Computed values

According to PBEsol on rescaled r²SCAN geometries, He bound to the Ru vacancy in Al3 Ru2 (I4/mmm) (He coordinated by 9 Al and 5 Ru) (remark: not checked against measurements) has a binding energy of interstitial He to the vacancy (positive if they attract, without zero-point energy) of 2.66 eV and a binding energy of interstitial He to the vacancy (positive if they attract, with zero-point energy from r2SCAN) of 2.67 eV.